Simulation summary

Formula & Space group & System & Functional & Remark & Result \\
\hline
ordered Ge$_{0.5}$Sn$_{0.5}$Se$_{2}$ & - & isolated sheet & HSE06 & - & calculated band gap 0.88 eV \\
TbCdAs & P-6m2 & - & LDA & - & mean Fermi velocity 1.054 10⁵ m/s; spin polarisation near the Fermi level -76.55 %; largest spin moment on one atom 6.298 μB \\
orthorhombic ordered Hf$_{0.5}$Ti$_{0.5}$Ge & Amm2 & +4.5% shear strain between [001] and [100] & WC & - & density of states within about 0.2 eV of the Fermi level 0.502 states/eV per atom; mean Fermi velocity 3.725 10⁵ m/s \\
Hf2ZrTiO8 & Cmmm & - & PBEsol & doubtful & mean electron mass 1.23 m_e \\
rhombohedral GaAlNP & R3m & - & WC & - & volume 15.3 Å³/atom \\
trigonal zinc germanium nitride (ZnGeN$_{2}$) & P3m1 & - & RPBE & doubtful: it includes the strain energy of another functional's geometry & energy of formation 0.13 eV/atom \\
molybdenum (Mo) & - & -1.2% uniaxial strain along [111] & PET-OMAD-S (machine-learned potential) & - & energy relative to the unstrained cell 1.420 meV/atom; uniaxial stress, positive in tension -2.591 GPa \\
C54-titanium disilicide & - & - & LDA & - & density of states at the Fermi level 0.390 states/eV per atom \\